First-principles data

Within LC-ωPBE-D3(BJ)/SMD//B3LYP-D4 with no outer waters, the aqueous conversion of [Cd(C2H3N3)(H2O)5]²⁺ (octahedral, singlet, ligand bound by 1 ring N, protonated at ring N) to [Cd(C2H3N3)(H2O)4]²⁺ (trigonal bipyramidal, singlet, ligand bound by 1 ring N, protonated at ring N) (balanced by liquid water; ligand, in any protonation state: 1,2,4-triazole) (remark: not checked against measurements) is found to have a standard Gibbs energy change at 25 °C of 1.5 kJ mol⁻¹.

Within PBE0-D3(BJ)/SMD//B3LYP-D4 with no outer waters, the aqueous conversion of [Bi(C2O4)(H2O)6]⁺ (square antiprismatic, singlet, ligand bound by 2 carboxyl O) to [Bi(C2O4)(H2O)5]⁺ (pentagonal bipyramidal, singlet, ligand bound by 2 carboxyl O) (balanced by liquid water; ligand, in any protonation state: oxalate) (remark: not checked against measurements) is found to have a standard Gibbs energy change at 25 °C of -4.8 kJ mol⁻¹.

Within ωB97M-V/SMD//B3LYP-D4 with no outer waters, the aqueous conversion of [ZrF(OH)(H2O)6]²⁺ (dodecahedral, singlet) to [ZrF(OH)(H2O)5]²⁺ (pentagonal bipyramidal, singlet) (water gained or lost referenced to the liquid) (remark: not checked against measurements) is found to have a standard Gibbs energy change at 25 °C of -9.0 kJ mol⁻¹.

Within ωB97M-V/SMD//B3LYP-D4 with 12 explicit outer waters and a learned potential's vibrations, the aqueous conversion of [Co(HO2)2(H2O)3] (trigonal bipyramidal, quartet, ligand bound by 2 O, protonated at O ×2) to [Co(HO2)2(H2O)4] (octahedral, quartet, ligand bound by 2 O, protonated at O ×2) (balanced by liquid water; ligand, in any protonation state: peroxide) (remark: not checked against measurements; unsure by about 10 kJ/mol) is found to have a standard Gibbs energy change at 25 °C of 1.0 kJ mol⁻¹.

the aqueous conversion of [Sb(H2SiO4)(OH)2(H2O)]⁻ (seesaw, singlet, ligand bound by 1 O, protonated at O ×2) to [Sb(H2SiO4)(OH)2]⁻ (trigonal pyramidal, singlet, ligand bound by 1 O, protonated at O ×2) (balanced by liquid water; ligand, in any protonation state: silicate) was studied in r²SCAN-D4/SMD//B3LYP-D4 with no outer waters (remark: not checked against measurements), where its standard Gibbs energy change at 25 °C equals 4.5 kJ mol⁻¹.

Within LC-ωPBE-D3(BJ)/SMD//B3LYP-D4 with no outer waters, the aqueous conversion of [ScF(H2O)5]²⁺ (octahedral, singlet) to [ScF(H2O)7]²⁺ (dodecahedral, singlet) (water gained or lost referenced to the liquid) (remark: not checked against measurements) is found to have a standard Gibbs energy change at 25 °C of 44.2 kJ mol⁻¹.

the aqueous conversion of [Cu(HO2)3(H2O)]⁻ (square planar, doublet, ligand bound by 3 O, protonated at O ×3) to [Cu(HO2)2(H2O2)(OH)(H2O)]⁻ (square pyramidal, doublet, ligand bound by 2 O and 1 OH, protonated at O ×3 and coordinated O) (balanced by liquid water; ligand, in any protonation state: peroxide) was studied in LC-ωPBE-D3(BJ)/SMD//B3LYP-D4 with no outer waters (remark: not checked against measurements), where its standard Gibbs energy change at 25 °C equals 29.2 kJ mol⁻¹.

Within r²SCAN-D4/SMD//B3LYP-D4 with no outer waters, the aqueous conversion of [RuO(H2O)5]²⁺ (octahedral, triplet) to [Ru(OH)2(H2O)4]²⁺ (octahedral, singlet) (water gained or lost referenced to the liquid) (remark: not checked against measurements) is found to have a standard Gibbs energy change at 25 °C of 16.7 kJ mol⁻¹.

the aqueous conversion of [CuO(H2O)4]⁺ (square pyramidal, triplet) to [Cu(OH)2(H2O)3]⁺ (square pyramidal, singlet) (balanced by liquid water) was studied in ωB97M-V/SMD//B3LYP-D4 with no outer waters (remark: not checked against measurements), where its standard Gibbs energy change at 25 °C equals 19.8 kJ mol⁻¹.

Within ωB97M-V/SMD//B3LYP-D4 with no outer waters, the aqueous conversion of [ZrF(OH)2(H2O)4]⁺ (pentagonal bipyramidal, singlet) to [ZrF(OH)2(H2O)3]⁺ (octahedral, singlet) (water gained or lost referenced to the liquid) (remark: not checked against measurements) is found to have a standard Gibbs energy change at 25 °C of -11.9 kJ mol⁻¹.

Within ωB97M-V/SMD//B3LYP-D4 with no outer waters, the aqueous conversion of [NbO(O2)(OH)2(H2O)2]⁻ (distorted pentagonal bipyramidal, singlet, ligand bound by 2 O) to [NbO(O2)(OH)2(H2O)]⁻ (octahedral, singlet, ligand bound by 2 O) (balanced by liquid water; ligand, in any protonation state: peroxide) (remark: not checked against measurements) is found to have a standard Gibbs energy change at 25 °C of -6.6 kJ mol⁻¹.

the aqueous conversion of [Bi(H2PO4)(H2O)7]²⁺ (square antiprismatic, singlet, ligand bound by 1 phosphoryl O, protonated at phosphoryl O ×2) to [Bi(H2PO4)(H2O)6]²⁺ (capped trigonal prismatic, singlet, ligand bound by 1 phosphoryl O, protonated at phosphoryl O ×2) (balanced by liquid water; ligand, in any protonation state: phosphate) was studied in LC-ωPBE-D3(BJ)/SMD//B3LYP-D4 with no outer waters (remark: not checked against measurements), where its standard Gibbs energy change at 25 °C equals -3.4 kJ mol⁻¹.

Within r²SCAN-D4/SMD//B3LYP-D4 with no outer waters, the aqueous conversion of [TaO(OH)4(H2O)]⁻ (distorted octahedral, singlet) to [Ta(OH)6]⁻ (octahedral, singlet) (water gained or lost referenced to the liquid) (remark: not checked against measurements) is found to have a standard Gibbs energy change at 25 °C of -2.7 kJ mol⁻¹.

Within ωB97M-V/SMD//B3LYP-D4 with no outer waters, the aqueous conversion of [Fe(C6H4NO2)(H2O)4]²⁺ (octahedral, sextet, ligand bound by 1 carboxyl O and 1 ring N) to [Fe(C6H5NO2)(OH)(H2O)3]²⁺ (octahedral, sextet, ligand bound by 2 carboxyl O, protonated at ring N) (balanced by liquid water; ligand, in any protonation state: picolinate) (remark: not checked against measurements) is found to have a standard Gibbs energy change at 25 °C of 21.1 kJ mol⁻¹.

Within PBE0-D3(BJ)/SMD//B3LYP-D4 with no outer waters, the aqueous conversion of [Sr(NH3)(OH)(H2O)5]⁺ (pentagonal bipyramidal, singlet) to [Sr(NH3)(OH)(H2O)6]⁺ (dodecahedral, singlet) (balanced by liquid water) (remark: not checked against measurements) is found to have a standard Gibbs energy change at 25 °C of -2.1 kJ mol⁻¹.

Within PBE0-D3(BJ)/SMD//B3LYP-D4 with no outer waters, the aqueous conversion of [MoO2(PO4)(OH)(H2O)]²⁻ (distorted octahedral, singlet, ligand bound by 2 phosphoryl O) to [MoO3(HPO4)]²⁻ (tetrahedral, singlet, ligand bound by 1 phosphoryl O, protonated at phosphoryl O) (balanced by liquid water; ligand, in any protonation state: phosphate) (remark: not checked against measurements) is found to have a standard Gibbs energy change at 25 °C of -21.0 kJ mol⁻¹.